First-principles data

[PBEsol+U] triclinic magnesium titanium oxide MgTiO3 in P-1, no. 2, (010) surface, 9.7 Å slab: conduction band minimum below the vacuum level = 3.53 eV
[LDA] InGaS2 in Cm, sheet, 2 layers (remark: doubtful): conduction band minimum below the vacuum level = 3.81 eV
[PBEsol] monoclinic ordered InP0.8Sb0.2 in Cm, no. 8, (010) surface, 8.5 Å slab: conduction band minimum below the vacuum level = 3.92 eV
[SOGGA] CsHg2InSe4 in I222, (010) surface, 12.6 Å film: conduction band minimum below the vacuum level = 3.86 eV
[EV93] triclinic rubidium chloride RbCl3 in P-1, no. 2, (100) surface, 16.5 Å slab: conduction band minimum below the vacuum level = 4.18 eV
[LDA] triclinic NaSO4 in P-1, no. 2, (001) surface, 5.8 Å slab: conduction band minimum below the vacuum level = 2.82 eV
[LDA] Sn2OFBr in Cmme, (110) surface, 7.7 Å film: conduction band minimum below the vacuum level = 3.47 eV
[PBEsol] RhAsS in P213, (001) surface, 14.4 Å film: conduction band minimum below the vacuum level = 4.77 eV
[r2SCAN+rVV10] AcPtI, neutral Pt vacancy in a sheet, 24-atom cell: conduction band minimum below the vacuum level = 4.26 eV
[r2SCAN+D3(BJ)] triclinic AsNbO4 in P-1, no. 2, 2D sheet, 1 ML: conduction band minimum below the vacuum level = 3.40 eV
[r²SCAN] Ba2MgAsSb, (100) slab, film thickness ~10 Å, plane indexed on the ordered lattice: conduction band minimum below the vacuum level = 2.53 eV
[r²SCAN] monoclinic Cd3Se2Te in Cc, no. 9, (010) surface, 11.4 Å slab: conduction band minimum below the vacuum level = 4.23 eV